DFT results

* V_O with added Se near the a-SiO2/a-InGaZnO4 interface, 1.3 Å into the amorphous InGaZnO4 from interface 1: HSE06 (remark: one site in one model; a metastable level; the glass itself may hold the carrier; includes a wider rearrangement of the stack; this method missed its lab check) (+2/+1) charge transition level above the a-InGaZnO4 VBM 2.50 eV
* Al-site Ti near the a-Al2O3/a-InGaZnO4 interface, 0.5 Å into the amorphous Al2O3 from interface 2, at a site bonded to 4 O: HSE06 (remark: one site in one model; one charge is only metastable; this method missed its lab check) (+1/0) charge transition level above the a-InGaZnO4 VBM 3.77 eV, depth of the (+1/0) defect level below the conduction band edge of amorphous InGaZnO4 -1.15 eV, (+1/0) charge transition level above the a-Al2O3 VBM 3.62 eV, depth of the (+1/0) defect level below the conduction band edge of amorphous Al2O3 1.82 eV
* interstitial-type O defect near the boundary of non-crystalline HfO2 on non-crystalline InGaZnO4, 6.1 Å into the amorphous InGaZnO4 from interface 1, bonded to 1 In + 1 O + 1 Zn at charge 0, bonded to 3 Ga + 1 In at charge -2: HISS (remark: one site in one model; a metastable level in HSE06; the same calculation in HSE06 missed its lab check) (-1/-2) charge transition level above the a-InGaZnO4 VBM 1.67 eV